Relaxed structures from a DFT study of these cases:
- bis(acetylacetonato)dicarbonylruthenium adsorbed on a full inhibitor layer of acetylacetone (enol) (bound by Hacac → C5H7O2* + ½ H2; 2.5 per nm²) on bare Ru(0001)
- the reaction Ru(acac)2(CO)2 → Ru(acac)2(CO)* + CO* (Ru(acac)2(CO)2 = bis(acetylacetonato)dicarbonylruthenium) at a full inhibitor layer of acetylacetone (enol) (bound by Hacac → C5H7O2* + ½ H2; 2.5 per nm²) on bare Ru(0001)
- the reaction [C5H6O2]H* + Ru(acac)2(CO)2 → [C5H6O2]Ru(acac)(CO)2* + Hacac (Ru(acac)2(CO)2 = bis(acetylacetonato)dicarbonylruthenium) at a full inhibitor layer of acetylacetone (enol) (bound by Hacac → C5H7O2* + ½ H2; 2.5 per nm²) on bare Ru(0001)
- bis(acetylacetonato)dicarbonylruthenium adsorbed on a full inhibitor layer of acetylacetone (enol) (bound by Hacac → C5H7O2* + ½ H2; 2.5 per nm²), less one molecule per cell, on bare Ru(0001)
- the reaction Ru(acac)2(CO)2 → Ru(acac)2(CO)* + CO* (Ru(acac)2(CO)2 = bis(acetylacetonato)dicarbonylruthenium) at a full inhibitor layer of acetylacetone (enol) (bound by Hacac → C5H7O2* + ½ H2; 2.5 per nm²), less one molecule per cell, on bare Ru(0001)

They can include metastable forms and reference structures, such as a clean host or a free molecule. Learned potentials proposed many of the starting structures, and made any amorphous part.

A slab (C32H42O14Ru101), relaxed in r2SCAN+rVV10 with the first 50 atoms held:
189
Lattice="13.485 0 0 -6.7425 11.6784 0 0 0 30" pbc="T T F"
Ru 0 1.557 6
Ru 2.697 1.557 6
Ru 5.394 1.557 6
Ru 8.091 1.557 6
Ru 10.788 1.557 6
Ru -1.349 3.893 6
Ru 1.348 3.893 6
Ru 4.045 3.893 6
Ru 6.742 3.893 6
Ru 9.439 3.893 6
Ru -2.697 6.229 6
Ru 0 6.229 6
Ru 2.697 6.229 6
Ru 5.394 6.229 6
Ru 8.091 6.229 6
Ru -4.046 8.564 6
Ru -1.349 8.564 6
Ru 1.348 8.564 6
Ru 4.045 8.564 6
Ru 6.742 8.564 6
Ru -5.394 10.9 6
Ru -2.697 10.9 6
Ru 0 10.9 6
Ru 2.697 10.9 6
Ru 5.394 10.9 6
Ru 1.348 0.779 8.126
Ru 4.045 0.779 8.126
Ru 6.742 0.779 8.126
Ru 9.439 0.779 8.126
Ru 12.136 0.779 8.126
Ru 0 3.114 8.126
Ru 2.697 3.114 8.126
Ru 5.394 3.114 8.126
Ru 8.091 3.114 8.126
Ru 10.788 3.114 8.126
Ru -1.349 5.45 8.126
Ru 1.348 5.45 8.126
Ru 4.045 5.45 8.126
Ru 6.742 5.45 8.126
Ru 9.439 5.45 8.126
Ru -2.697 7.786 8.126
Ru 0 7.786 8.126
Ru 2.697 7.786 8.126
Ru 5.394 7.786 8.126
Ru 8.091 7.786 8.126
Ru -4.046 10.121 8.126
Ru -1.349 10.121 8.126
Ru 1.348 10.121 8.126
Ru 4.045 10.121 8.126
Ru 6.742 10.121 8.126
Ru 5.392 1.56 10.245
Ru -1.342 3.895 10.249
Ru 1.355 3.897 10.242
Ru 4.042 3.894 10.238
Ru 2.708 6.223 10.244
Ru 5.398 6.228 10.237
Ru -1.353 8.567 10.249
Ru 1.351 8.573 10.246
Ru 0.012 10.913 10.239
Ru 2.714 10.903 10.223
Ru 2.689 1.547 10.254
Ru 0.002 1.552 10.255
Ru 8.103 1.552 10.259
Ru 10.787 1.551 10.252
Ru 6.749 3.897 10.257
Ru 9.439 3.898 10.253
Ru -2.708 6.229 10.251
Ru 0.009 6.221 10.256
Ru 8.09 6.241 10.26
Ru -4.052 8.554 10.26
Ru 4.044 8.557 10.273
Ru 6.744 8.567 10.282
Ru -5.402 10.903 10.261
Ru -2.705 10.906 10.254
Ru 5.383 10.904 10.255
Ru 1.333 0.795 12.339
Ru 4.03 0.826 12.317
Ru 6.704 0.782 12.286
Ru 12.144 0.771 12.285
Ru -0.009 3.11 12.272
Ru 2.696 3.12 12.262
Ru 5.401 3.115 12.257
Ru 8.094 3.111 12.318
Ru 10.839 3.106 12.273
Ru -1.33 5.43 12.27
Ru 6.747 5.428 12.281
Ru 9.477 5.421 12.349
Ru -2.654 7.774 12.299
Ru -0.014 7.791 12.252
Ru 2.673 7.811 12.3
Ru 5.375 7.773 12.328
Ru -4.031 10.117 12.293
Ru -1.346 10.127 12.258
Ru 1.308 10.102 12.318
Ru 4.067 10.131 12.289
Ru 6.683 10.144 12.306
Ru 4.092 5.377 12.433
Ru 1.303 5.464 12.366
Ru 8.063 7.824 12.433
Ru 9.502 0.803 12.465
O 6.79 0.638 14.38
C 4.795 5.822 14.427
C 2.31 6.267 14.442
O 2.574 7.575 14.397
O -2.77 7.701 14.42
C 8.191 8.982 14.448
C 1.059 11.449 14.434
O 1.484 0.995 14.476
C 3.864 1.033 14.493
C 9.415 1.707 14.452
O 8.32 2.619 14.509
C 3.444 5.364 14.507
C 9.782 5.51 14.516
C 0.972 5.801 14.534
C -3.86 6.928 14.465
O 5.043 7.221 14.519
H -3.377 9.06 14.541
O -4.127 9.763 14.458
C 0.787 10.051 14.454
H 6.719 10.601 14.507
H -2.776 11.619 14.534
C 9.14 0.306 14.559
H 7.518 2 14.568
H 11.066 3.129 14.639
H 6.85 5.068 14.555
H 4.105 7.608 14.602
C 8.334 7.573 14.58
H -0.247 9.801 14.705
H -2.706 5.207 14.833
H 0.227 6.549 14.804
H 3.261 4.378 14.92
H 1.523 9.387 14.897
C 2.585 1.431 15.011
H 4.701 1.509 14.996
H 0.805 4.817 14.956
H 8.983 4.935 14.977
H 7.515 7.023 15.023
H 3.158 11.336 14.98
C 10.626 2.256 15.14
H 5.601 3.973 15.139
C 5.881 5.027 15.084
C 7.045 9.71 15.077
H 11.401 1.493 15.187
H 6.199 9.045 15.224
H 0.385 1.824 15.261
O 0.131 2.465 15.998
H 7.383 10.11 16.041
C 2.48 2.313 16.135
H 6.057 5.404 16.1
H 10.37 2.57 16.161
C 1.276 2.797 16.58
H 6.423 1.529 16.679
H 3.383 2.611 16.654
H 8.153 1.648 17.071
H 0.783 4.712 17.334
O 3.488 6.545 17.317
C 7.146 1.822 17.444
H 8.914 3.798 17.407
H 9.943 5.837 17.442
H 8.877 7.258 17.419
C 1.127 3.744 17.711
C 7.978 4.158 17.811
C 6.921 3.244 17.858
C 9.155 6.361 17.977
C 4.177 6.002 18.058
O 5.732 3.501 18.241
H 2.062 3.884 18.249
C 7.937 5.507 18.185
H 6.962 1.18 18.31
H 0.361 3.378 18.399
O 6.957 6.131 18.71
H 9.526 6.69 18.95
Ru 5.245 5.182 19.339
H 2.403 1.674 19.842
O 3.684 3.995 19.949
C 4.815 6.566 20.498
C 3.837 2.979 20.704
O 6.517 4.306 20.715
C 2.608 2.121 20.818
H 1.75 2.743 21.074
O 4.557 7.418 21.222
C 4.993 2.608 21.398
C 6.227 3.27 21.391
H 2.723 1.33 21.554
H 8.215 2.552 21.599
H 4.922 1.72 22.01
C 7.35 2.744 22.237
H 7.08 1.836 22.771
H 7.648 3.512 22.953

A slab (C32H42O14Ru101), relaxed in r2SCAN+rVV10 with the first 50 atoms held:
189
Lattice="13.485 0 0 -6.7425 11.6784 0 0 0 30" pbc="T T F"
Ru 0 1.557 6
Ru 2.697 1.557 6
Ru 5.394 1.557 6
Ru 8.091 1.557 6
Ru 10.788 1.557 6
Ru -1.349 3.893 6
Ru 1.348 3.893 6
Ru 4.045 3.893 6
Ru 6.742 3.893 6
Ru 9.439 3.893 6
Ru -2.697 6.229 6
Ru 0 6.229 6
Ru 2.697 6.229 6
Ru 5.394 6.229 6
Ru 8.091 6.229 6
Ru -4.046 8.564 6
Ru -1.349 8.564 6
Ru 1.348 8.564 6
Ru 4.045 8.564 6
Ru 6.742 8.564 6
Ru -5.394 10.9 6
Ru -2.697 10.9 6
Ru 0 10.9 6
Ru 2.697 10.9 6
Ru 5.394 10.9 6
Ru 1.348 0.779 8.126
Ru 4.045 0.779 8.126
Ru 6.742 0.779 8.126
Ru 9.439 0.779 8.126
Ru 12.136 0.779 8.126
Ru 0 3.114 8.126
Ru 2.697 3.114 8.126
Ru 5.394 3.114 8.126
Ru 8.091 3.114 8.126
Ru 10.788 3.114 8.126
Ru -1.349 5.45 8.126
Ru 1.348 5.45 8.126
Ru 4.045 5.45 8.126
Ru 6.742 5.45 8.126
Ru 9.439 5.45 8.126
Ru -2.697 7.786 8.126
Ru 0 7.786 8.126
Ru 2.697 7.786 8.126
Ru 5.394 7.786 8.126
Ru 8.091 7.786 8.126
Ru -4.046 10.121 8.126
Ru -1.349 10.121 8.126
Ru 1.348 10.121 8.126
Ru 4.045 10.121 8.126
Ru 6.742 10.121 8.126
Ru 0 1.554 10.248
Ru 2.683 1.557 10.238
Ru 5.399 1.562 10.24
Ru 1.357 3.896 10.244
Ru 2.709 6.219 10.247
Ru 5.398 6.226 10.239
Ru -1.349 8.566 10.25
Ru 1.351 8.573 10.246
Ru -2.7 10.891 10.245
Ru 0.013 10.912 10.239
Ru 2.714 10.902 10.224
Ru 10.784 1.549 10.253
Ru 8.102 1.551 10.261
Ru -1.342 3.892 10.252
Ru 4.033 3.898 10.252
Ru 6.75 3.897 10.258
Ru 9.441 3.897 10.257
Ru -2.707 6.228 10.25
Ru 0.012 6.217 10.259
Ru 8.093 6.241 10.262
Ru -4.051 8.554 10.258
Ru 4.044 8.557 10.268
Ru 6.745 8.563 10.278
Ru -5.401 10.899 10.258
Ru 5.381 10.901 10.252
Ru 1.311 0.776 12.317
Ru 4.036 0.793 12.278
Ru 6.7 0.784 12.287
Ru 12.14 0.771 12.281
Ru 2.727 3.046 12.336
Ru -0.009 3.106 12.273
Ru 5.414 3.125 12.252
Ru 8.092 3.115 12.319
Ru 10.845 3.102 12.277
Ru -1.327 5.429 12.272
Ru 6.75 5.429 12.281
Ru -2.649 7.778 12.298
Ru -0.007 7.78 12.253
Ru 2.674 7.813 12.298
Ru 5.376 7.776 12.322
Ru -4.024 10.119 12.291
Ru -1.346 10.132 12.26
Ru 1.301 10.105 12.317
Ru 4.064 10.134 12.286
Ru 6.682 10.137 12.304
Ru 4.097 5.391 12.448
Ru 9.481 5.425 12.35
Ru 1.31 5.46 12.363
Ru 8.073 7.818 12.422
Ru 9.489 0.806 12.471
H 3.984 0.888 14.147
C 3.536 1.96 14.18
O 6.737 0.665 14.4
O 1.431 0.909 14.431
C 4.825 5.893 14.442
C 2.333 6.308 14.449
O 2.575 7.619 14.4
O -2.748 7.732 14.417
C 0.723 10.07 14.442
H 6.66 10.574 14.425
C 1.002 11.468 14.442
C 9.373 1.711 14.454
O 8.281 2.628 14.507
C 3.482 5.428 14.526
C 9.795 5.545 14.515
C 1.006 5.808 14.536
C -3.839 6.965 14.466
O 5.053 7.297 14.506
C 8.222 9.024 14.452
H -3.351 9.11 14.543
O -4.103 9.806 14.462
C 9.089 0.314 14.566
H 7.472 2.014 14.567
H 10.998 3.153 14.619
H 6.884 5.166 14.595
C 8.358 7.617 14.577
H 4.109 7.674 14.584
H 4.265 2.548 14.741
H -0.317 9.823 14.68
H -2.698 5.238 14.84
H 0.246 6.539 14.806
C 2.27 1.81 14.862
H 3.306 4.444 14.934
H 1.449 9.397 14.89
H 0.878 4.828 14.987
H 8.991 4.978 14.972
H 7.537 7.074 15.023
C 7.054 9.742 15.047
H 3.101 11.339 14.99
C 10.586 2.268 15.127
C 5.919 5.132 15.128
H 11.372 1.52 15.157
H 5.658 4.078 15.224
H 6.243 9.05 15.252
H 0.284 1.011 15.485
C 1.938 2.53 16.047
H 7.383 10.231 15.971
H 6.08 5.548 16.132
H 10.346 2.572 16.154
O -0.106 1.391 16.335
H 5.227 0.245 16.373
H 2.65 3.224 16.467
C 0.775 2.3 16.734
H 8.412 3.567 16.682
H 6.87 1.795 16.889
H 3.569 0.432 17.022
C 4.633 0.467 17.259
C 6.233 2.363 17.555
O 3.016 5.837 17.619
H -0.43 3.725 17.73
C 8.166 3.933 17.677
H 8.294 5.014 17.726
C 4.981 1.806 17.843
C 0.379 3.026 17.965
H -1.916 11.376 18.013
C 6.763 3.558 18.056
H 8.859 3.479 18.392
H 1.211 3.573 18.4
C 3.517 5.151 18.392
O 4.092 2.321 18.598
H -0.01 2.319 18.7
O 6.193 4.394 18.829
Ru 4.35 4.076 19.656
O 2.562 3.547 20.523
C 4.539 5.564 20.757
O 5.404 2.848 20.937
H 0.582 1.768 21.108
O 4.659 6.481 21.434
C 2.462 2.692 21.461
C 4.87 2.107 21.821
H 6.289 0.531 21.914
C 1.045 2.399 21.87
H 0.476 3.327 21.916
C 3.503 2.016 22.106
C 5.841 1.26 22.593
H 0.993 1.881 22.825
H 3.217 1.333 22.893
H 6.651 1.888 22.966
H 5.369 0.734 23.419

A slab (C20H28O8Ru100), relaxed in r2SCAN+rVV10 with the first 50 atoms held:
156
Lattice="13.485 0 0 -6.7425 11.6784 0 0 0 27.5" pbc="T T F"
Ru 0 1.557 6
Ru 2.697 1.557 6
Ru 5.394 1.557 6
Ru 8.091 1.557 6
Ru 10.788 1.557 6
Ru -1.349 3.893 6
Ru 1.348 3.893 6
Ru 4.045 3.893 6
Ru 6.742 3.893 6
Ru 9.439 3.893 6
Ru -2.697 6.229 6
Ru 0 6.229 6
Ru 2.697 6.229 6
Ru 5.394 6.229 6
Ru 8.091 6.229 6
Ru -4.046 8.564 6
Ru -1.349 8.564 6
Ru 1.348 8.564 6
Ru 4.045 8.564 6
Ru 6.742 8.564 6
Ru -5.394 10.9 6
Ru -2.697 10.9 6
Ru 0 10.9 6
Ru 2.697 10.9 6
Ru 5.394 10.9 6
Ru 1.348 0.779 8.126
Ru 4.045 0.779 8.126
Ru 6.742 0.779 8.126
Ru 9.439 0.779 8.126
Ru 12.136 0.779 8.126
Ru 0 3.114 8.126
Ru 2.697 3.114 8.126
Ru 5.394 3.114 8.126
Ru 8.091 3.114 8.126
Ru 10.788 3.114 8.126
Ru -1.349 5.45 8.126
Ru 1.348 5.45 8.126
Ru 4.045 5.45 8.126
Ru 6.742 5.45 8.126
Ru 9.439 5.45 8.126
Ru -2.697 7.786 8.126
Ru 0 7.786 8.126
Ru 2.697 7.786 8.126
Ru 5.394 7.786 8.126
Ru 8.091 7.786 8.126
Ru -4.046 10.121 8.126
Ru -1.349 10.121 8.126
Ru 1.348 10.121 8.126
Ru 4.045 10.121 8.126
Ru 6.742 10.121 8.126
Ru 0 1.554 10.25
Ru 2.682 1.557 10.238
Ru 5.399 1.561 10.238
Ru 1.357 3.896 10.245
Ru 2.709 6.22 10.247
Ru 5.398 6.227 10.239
Ru -1.348 8.565 10.25
Ru 1.352 8.573 10.246
Ru -2.7 10.889 10.242
Ru 0.013 10.911 10.237
Ru 2.715 10.904 10.226
Ru 8.103 1.552 10.26
Ru 10.784 1.55 10.255
Ru -1.343 3.892 10.254
Ru 4.033 3.899 10.252
Ru 6.75 3.897 10.256
Ru 9.441 3.897 10.258
Ru -2.707 6.227 10.251
Ru 0.012 6.217 10.259
Ru 8.093 6.24 10.261
Ru -4.051 8.554 10.257
Ru 4.043 8.557 10.269
Ru 6.745 8.564 10.278
Ru -5.401 10.901 10.26
Ru 5.381 10.901 10.252
Ru 5.413 3.123 12.249
Ru 1.31 0.781 12.324
Ru 4.036 0.792 12.274
Ru 6.701 0.783 12.283
Ru 12.138 0.771 12.283
Ru 2.728 3.046 12.333
Ru -0.01 3.106 12.273
Ru 8.089 3.115 12.318
Ru 10.845 3.103 12.28
Ru -1.327 5.43 12.273
Ru 6.751 5.43 12.279
Ru -2.65 7.778 12.296
Ru -0.006 7.78 12.254
Ru 2.675 7.812 12.299
Ru 5.377 7.777 12.322
Ru -4.025 10.119 12.289
Ru -1.345 10.132 12.258
Ru 1.303 10.106 12.314
Ru 4.064 10.135 12.287
Ru 6.682 10.139 12.304
Ru 4.098 5.391 12.45
Ru 9.48 5.426 12.353
Ru 1.311 5.459 12.363
Ru 8.072 7.819 12.42
Ru 9.487 0.808 12.474
H 4.003 0.847 14.139
C 3.565 1.925 14.174
O 6.727 0.666 14.392
O 1.426 0.947 14.445
C 4.832 5.883 14.439
O 2.578 7.608 14.403
O -2.752 7.732 14.414
C 8.221 9.028 14.448
C 0.737 10.079 14.438
H 6.677 10.594 14.424
C 0.999 11.482 14.44
C 9.351 1.739 14.464
O 8.252 2.641 14.502
C 3.488 5.418 14.532
C 9.792 5.546 14.519
C 1.01 5.796 14.539
C 2.338 6.296 14.453
C -3.844 6.966 14.465
O 5.059 7.287 14.511
H -3.351 9.111 14.541
O -4.103 9.808 14.458
C 9.081 0.34 14.57
H 7.45 2.019 14.568
H 11 3.161 14.604
H 6.895 5.161 14.579
C 8.355 7.62 14.574
H 4.115 7.664 14.582
H 4.309 2.506 14.722
H -0.298 9.821 14.683
H -2.697 5.245 14.838
H 0.248 6.525 14.81
C 2.31 1.798 14.877
H 3.311 4.428 14.926
H 1.472 9.419 14.888
H 0.88 4.812 14.983
H 8.995 4.975 14.987
H 7.532 7.08 15.019
C 7.056 9.751 15.041
H 3.097 11.373 15
C 10.548 2.317 15.148
C 5.932 5.117 15.114
H 5.675 4.06 15.187
H 6.236 9.065 15.234
H 11.32 1.562 15.263
H 0.28 1.11 15.517
H 7.384 10.228 15.972
C 2.033 2.515 16.083
H 10.258 2.696 16.136
H 6.1 5.515 16.123
O -0.082 1.514 16.367
H 2.786 3.173 16.492
C 0.862 2.356 16.771
H -0.388 3.672 17.856
C 0.521 3.088 18.017
H 1.326 3.753 18.322
H 0.309 2.381 18.822

A slab (C32H42O14Ru101), relaxed in r2SCAN+rVV10 with the first 50 atoms held:
189
Lattice="13.485 0 0 -6.7425 11.6784 0 0 0 30" pbc="T T F"
Ru 0 1.557 6
Ru 2.697 1.557 6
Ru 5.394 1.557 6
Ru 8.091 1.557 6
Ru 10.788 1.557 6
Ru -1.349 3.893 6
Ru 1.348 3.893 6
Ru 4.045 3.893 6
Ru 6.742 3.893 6
Ru 9.439 3.893 6
Ru -2.697 6.229 6
Ru 0 6.229 6
Ru 2.697 6.229 6
Ru 5.394 6.229 6
Ru 8.091 6.229 6
Ru -4.046 8.564 6
Ru -1.349 8.564 6
Ru 1.348 8.564 6
Ru 4.045 8.564 6
Ru 6.742 8.564 6
Ru -5.394 10.9 6
Ru -2.697 10.9 6
Ru 0 10.9 6
Ru 2.697 10.9 6
Ru 5.394 10.9 6
Ru 1.348 0.779 8.126
Ru 4.045 0.779 8.126
Ru 6.742 0.779 8.126
Ru 9.439 0.779 8.126
Ru 12.136 0.779 8.126
Ru 0 3.114 8.126
Ru 2.697 3.114 8.126
Ru 5.394 3.114 8.126
Ru 8.091 3.114 8.126
Ru 10.788 3.114 8.126
Ru -1.349 5.45 8.126
Ru 1.348 5.45 8.126
Ru 4.045 5.45 8.126
Ru 6.742 5.45 8.126
Ru 9.439 5.45 8.126
Ru -2.697 7.786 8.126
Ru 0 7.786 8.126
Ru 2.697 7.786 8.126
Ru 5.394 7.786 8.126
Ru 8.091 7.786 8.126
Ru -4.046 10.121 8.126
Ru -1.349 10.121 8.126
Ru 1.348 10.121 8.126
Ru 4.045 10.121 8.126
Ru 6.742 10.121 8.126
Ru 4.055 3.884 10.24
Ru 6.75 3.897 10.247
Ru -0.011 6.232 10.229
Ru 2.695 6.224 10.236
Ru 5.399 6.231 10.243
Ru 8.079 6.237 10.239
Ru -1.353 8.558 10.249
Ru 1.342 8.579 10.249
Ru 6.747 8.564 10.219
Ru -2.7 10.903 10.225
Ru 0.01 10.909 10.242
Ru 0.009 1.558 10.272
Ru 2.692 1.566 10.282
Ru 5.383 1.56 10.252
Ru 8.095 1.558 10.25
Ru 10.785 1.563 10.261
Ru -1.339 3.881 10.263
Ru 1.359 3.879 10.253
Ru 9.444 3.89 10.254
Ru -2.701 6.234 10.253
Ru -4.065 8.54 10.253
Ru 4.065 8.586 10.254
Ru -5.406 10.9 10.26
Ru 2.714 10.908 10.275
Ru 5.394 10.879 10.266
Ru 4.035 0.709 12.326
Ru 1.379 0.751 12.347
Ru 6.702 0.78 12.288
Ru 12.144 0.795 12.317
Ru -0.012 3.145 12.342
Ru 5.408 3.12 12.275
Ru 8.074 3.146 12.307
Ru 10.796 3.147 12.286
Ru -1.382 5.428 12.26
Ru 6.747 5.449 12.255
Ru 9.429 5.443 12.276
Ru 1.327 5.474 12.26
Ru 4.079 5.452 12.269
Ru 5.412 7.75 12.342
Ru -2.681 7.786 12.325
Ru -0.014 7.778 12.305
Ru 2.663 7.774 12.259
Ru 8.041 7.773 12.34
Ru -4.026 10.108 12.267
Ru -1.352 10.125 12.253
Ru 1.312 10.125 12.313
Ru 9.458 0.825 12.388
Ru 2.752 3.111 12.415
Ru 4.037 10.116 12.42
Ru 6.777 10.123 12.41
C 4.08 8.429 13.789
C 5.943 10.901 13.994
H -3.736 9.996 14.068
C -3.094 10.98 14.111
H 9.19 6.16 14.276
O 3.063 7.897 14.329
O 6.826 0.735 14.421
C 3.724 3.886 14.431
C 1.237 4.1 14.437
O 3.842 5.276 14.435
O 1.359 5.418 14.365
H -2.415 6.55 14.411
O -0.024 7.674 14.42
C 1.194 11.661 14.43
O 12.437 0.339 14.469
C 9.212 0.64 14.531
H 7.387 2.028 14.534
C 9.313 2.049 14.467
O 8.125 2.781 14.478
C -0.058 3.51 14.5
H 2.882 5.623 14.516
C -2.379 7.657 14.468
C 1.068 10.251 14.467
O 1.649 0.47 14.557
C 2.439 3.315 14.553
H 5.852 3.64 14.553
O 7.275 7.691 14.566
H -2.165 10.664 14.604
H 10.639 3.734 14.723
H -0.822 4.21 14.829
H 0.091 9.934 14.807
H 10.046 0.069 14.913
H 4.904 2.162 14.948
H -0.121 2.525 14.949
Ru 5.676 9.1 14.873
H 1.904 9.698 14.883
C 2.828 0.135 14.956
H 2.351 2.338 14.982
C 4.936 3.246 15.023
C -1.092 7.879 15.088
H -3.211 7.995 15.086
H 11.306 2.151 15.217
C 10.412 2.764 15.179
H 8.458 4.798 15.193
C 8.675 5.863 15.2
C 7.417 6.656 15.338
H 1.205 7.624 15.665
O 4.226 10.19 15.821
H 0.966 0.971 16.006
H 9.353 6.081 16.031
H 5.006 3.533 16.081
H 10.073 2.969 16.204
C 3.268 0.521 16.263
C 6.541 6.173 16.301
O 4.886 7.844 16.336
O 7.056 9.596 16.368
H 4.295 0.321 16.542
C -0.987 8.203 16.48
O 1.34 7.764 16.638
C 5.33 6.733 16.72
H 6.841 5.246 16.772
O 1.137 1.297 16.934
H -1.895 8.44 17.019
C 4.328 10.569 17.036
C 2.431 1.101 17.173
H 3.559 5.664 17.175
C 0.184 8.11 17.18
H 2.201 10.623 17.185
H 9.717 0.524 17.282
C 6.723 10.045 17.505
C 3.059 11.157 17.593
C 4.458 6 17.7
C 5.452 10.512 17.86
H 4.962 5.144 18.146
H -4.731 10.311 18.098
C 2.861 1.57 18.515
H 4.129 6.691 18.478
C -5.677 10.003 18.545
H 2.722 2.653 18.579
C 0.282 8.353 18.644
H 3.906 1.332 18.701
H 3.049 11.122 18.681
H 1.051 9.102 18.844
H 7.924 8.968 18.878
H 5.329 10.879 18.87
H 0.594 7.435 19.149
H -0.668 8.685 19.058
H 2.238 1.122 19.292
H -5.908 10.625 19.408

A slab (C32H42O14Ru101), relaxed in r2SCAN+rVV10 with the first 50 atoms held:
189
Lattice="13.485 0 0 -6.7425 11.6784 0 0 0 30" pbc="T T F"
Ru 0 1.557 6
Ru 2.697 1.557 6
Ru 5.394 1.557 6
Ru 8.091 1.557 6
Ru 10.788 1.557 6
Ru -1.349 3.893 6
Ru 1.348 3.893 6
Ru 4.045 3.893 6
Ru 6.742 3.893 6
Ru 9.439 3.893 6
Ru -2.697 6.229 6
Ru 0 6.229 6
Ru 2.697 6.229 6
Ru 5.394 6.229 6
Ru 8.091 6.229 6
Ru -4.046 8.564 6
Ru -1.349 8.564 6
Ru 1.348 8.564 6
Ru 4.045 8.564 6
Ru 6.742 8.564 6
Ru -5.394 10.9 6
Ru -2.697 10.9 6
Ru 0 10.9 6
Ru 2.697 10.9 6
Ru 5.394 10.9 6
Ru 1.348 0.779 8.126
Ru 4.045 0.779 8.126
Ru 6.742 0.779 8.126
Ru 9.439 0.779 8.126
Ru 12.136 0.779 8.126
Ru 0 3.114 8.126
Ru 2.697 3.114 8.126
Ru 5.394 3.114 8.126
Ru 8.091 3.114 8.126
Ru 10.788 3.114 8.126
Ru -1.349 5.45 8.126
Ru 1.348 5.45 8.126
Ru 4.045 5.45 8.126
Ru 6.742 5.45 8.126
Ru 9.439 5.45 8.126
Ru -2.697 7.786 8.126
Ru 0 7.786 8.126
Ru 2.697 7.786 8.126
Ru 5.394 7.786 8.126
Ru 8.091 7.786 8.126
Ru -4.046 10.121 8.126
Ru -1.349 10.121 8.126
Ru 1.348 10.121 8.126
Ru 4.045 10.121 8.126
Ru 6.742 10.121 8.126
Ru 0 1.55 10.247
Ru 2.685 1.547 10.24
Ru 5.401 1.554 10.24
Ru 1.362 3.892 10.246
Ru 4.037 3.895 10.245
Ru 6.746 3.893 10.248
Ru 0.008 6.213 10.237
Ru 5.394 6.231 10.235
Ru -1.36 8.571 10.233
Ru 1.354 8.567 10.24
Ru -2.7 10.885 10.248
Ru 0.007 10.892 10.248
Ru 2.704 10.909 10.244
Ru 5.383 10.901 10.249
Ru 8.1 1.555 10.252
Ru 10.789 1.558 10.258
Ru -1.344 3.894 10.257
Ru 9.448 3.899 10.25
Ru -2.691 6.236 10.255
Ru 2.702 6.229 10.25
Ru 8.093 6.236 10.257
Ru -4.049 8.557 10.261
Ru 4.036 8.558 10.269
Ru 6.738 8.566 10.272
Ru -5.398 10.9 10.269
Ru 5.409 3.104 12.245
Ru 1.317 0.798 12.325
Ru 4.056 0.778 12.276
Ru 6.721 0.787 12.294
Ru 12.144 0.771 12.275
Ru 2.739 3.042 12.315
Ru -0.004 3.099 12.271
Ru 8.097 3.128 12.295
Ru 10.845 3.118 12.299
Ru -1.332 5.424 12.276
Ru 1.32 5.411 12.347
Ru 6.745 5.429 12.271
Ru 9.454 5.443 12.334
Ru -2.669 7.792 12.328
Ru 2.668 7.791 12.331
Ru 5.36 7.779 12.314
Ru 8.067 7.785 12.337
Ru -4.034 10.122 12.311
Ru -1.358 10.134 12.274
Ru 1.332 10.116 12.322
Ru 4.05 10.122 12.283
Ru 6.683 10.138 12.329
Ru 9.498 0.805 12.429
Ru 4.091 5.387 12.422
Ru -0.025 7.778 12.392
H 4.018 0.769 14.124
C 3.639 1.876 14.172
C -0.167 7.865 14.177
H 6.483 10.675 14.205
C 7.964 0.009 14.442
O 6.895 0.817 14.415
C 9.473 1.977 14.428
H 11.166 3.403 14.447
H 7.034 5.215 14.386
C 4.939 5.887 14.4
C -4.031 7.031 14.437
O -4.256 9.999 14.4
O 1.424 1.069 14.452
H 7.551 2.094 14.546
O 8.325 2.791 14.464
C 3.653 5.31 14.53
C 9.539 5.604 14.492
C 2.437 6.086 14.471
O 5.053 7.293 14.506
O 2.572 7.414 14.457
O -2.872 7.701 14.49
C 8.23 7.786 14.508
C -5.32 9.213 14.47
C 1.007 10.291 14.457
C 9.272 0.58 14.577
C 1.209 5.363 14.55
H 4.063 7.58 14.594
H 4.425 2.404 14.718
H -2.971 5.282 14.836
H -0.002 10.08 14.785
C 2.396 1.816 14.898
H 1.331 4.337 14.879
H 3.577 4.307 14.92
H 7.357 7.292 14.905
H 1.759 9.673 14.939
C 6.894 9.872 14.903
C 10.674 2.612 15.047
H 8.738 5.051 14.965
C 6.109 5.163 14.987
H 0.334 5.835 14.962
H 3.313 11.644 15.006
H 5.88 4.104 15.105
H 6.105 9.158 15.115
H 11.432 1.86 15.25
O -0.236 7.944 15.363
H -3.135 9.902 15.357
H 0.322 1.292 15.569
H 7.098 10.492 15.781
H 10.38 3.098 15.984
H 6.362 5.593 15.966
O -2.365 9.959 16.049
C 2.229 2.466 16.161
Ru -2.034 7.761 16.431
H -4.639 11.422 16.381
O 0.042 1.644 16.47
H 3.057 3.021 16.579
C -1.775 6.028 16.768
C 1.084 2.352 16.899
C -2.698 10.858 17.02
H 6.667 2.035 17.094
O -1.615 4.915 17.065
O 0.323 10.646 17.151
O -3.877 7.699 17.261
C -4.158 11.009 17.268
H -4.608 10.032 17.449
C -0.328 11.617 17.486
H 8.154 1.189 17.596
C -1.782 11.604 17.67
C 7.081 1.273 17.76
H -4.348 11.667 18.113
C 0.891 2.962 18.236
H 0.038 3.643 18.205
O -1.145 8.258 18.171
H 7.316 8.192 18.275
H 4.553 0.666 18.351
C -4.083 7.812 18.518
H 1.777 3.508 18.554
H 7.71 6.546 18.739
H 6.888 1.6 18.786
C 7.969 7.593 18.914
H 0.659 2.184 18.969
C -1.765 8.376 19.27
C -3.132 8.128 19.487
H 7.786 7.836 19.958
H -0.441 9.784 20.135
C -0.901 8.833 20.41
H -3.489 8.229 20.503
H -0.089 8.119 20.556
H -1.46 8.947 21.336
